With DFT-r2SCAN, we obtain for La8Cu3O16 (space group P-1) a CBM effective mass of 5.20 mₑ.
With r²SCAN+rVV10, we obtain for Sn3O2F2 (space group Pnma) a CBM effective mass of 1.30 mₑ.
With r²SCAN+rVV10, we obtain for TlBiS2 (space group R-3m) a CBM effective mass of 0.20 mₑ.
With r²SCAN+rVV10, we obtain for C17H11LaO11 (space group P-1) a CBM effective mass of 13.00 mₑ.
Calculations on Rb4Pm3HoS8 (space group R-3m) with r²SCAN+rVV10 yield a CBM effective mass of 0.63 mₑ.
With r²SCAN+rVV10, we obtain for Ba2Ag2NpS5 (space group C2/m) a CBM effective mass of 4.70 mₑ.
Calculations on Rb3HTe2O8 (space group C2/m) with DFT-r2SCAN yield a CBM effective mass of 0.63 mₑ.
With r²SCAN+rVV10, we obtain for KTl2Cl3 (space group Immm) a CBM effective mass of 0.58 mₑ.
Calculations on SrHfV2O8 (space group C2/m) with DFT-r2SCAN yield a CBM effective mass of 1.30 mₑ.
Calculations on Rb2PoI6 (space group I4/m) with r²SCAN+rVV10 yield a CBM effective mass of 0.55 mₑ.
With DFT-r2SCAN, we obtain for RbCoTiSe3 (space group P2_1/m) a CBM effective mass of 1.20 mₑ.
Calculations on CsRb2Tl3F6 (space group C2/m) with DFT-r2SCAN yield a CBM effective mass of 0.50 mₑ.
Calculations on C16H18CdN12O2S2 (space group P-1) with r²SCAN+rVV10 yield a CBM effective mass of 16.00 mₑ.
Calculations on Li2HoSbS4 (space group P2/m) with DFT-r2SCAN yield a CBM effective mass of 0.45 mₑ.
With r²SCAN+U, we obtain for Eu2Co3O8 (space group C2/m) a CBM effective mass of 43.00 mₑ.
With DFT-r2SCAN, we obtain for PtAuF6 (space group P-1) a CBM effective mass of 6.60 mₑ.
With DFT-r2SCAN, we obtain for delafossite LuAgO2 (space group R-3m) a CBM effective mass of 0.55 mₑ.
With DFT-r2SCAN, we obtain for Rb3Mg2CdF9 (space group P-3m1) a CBM effective mass of 0.63 mₑ.
With DFT-r2SCAN, we obtain for rubidium lutetium double phosphate (space group P-3m1) a CBM effective mass of 0.46 mₑ.
Calculations on KAg2SbS3 (space group P-1) with DFT-r2SCAN yield a CBM effective mass of 1.80 mₑ.
With r²SCAN+U, we obtain for CsBa2MoF8 (space group P2/m) a CBM effective mass of 0.61 mₑ.
Calculations on Cs3HoY2S6 (space group C2/m) with r²SCAN+rVV10 yield a CBM effective mass of 0.48 mₑ.
With DFT-r2SCAN, we obtain for Li8N2Te (space group I4_1md) a CBM effective mass of 0.54 mₑ.
With DFT-r2SCAN, we obtain for EuNpO3 (space group Pnma) a CBM effective mass of 1.80 mₑ.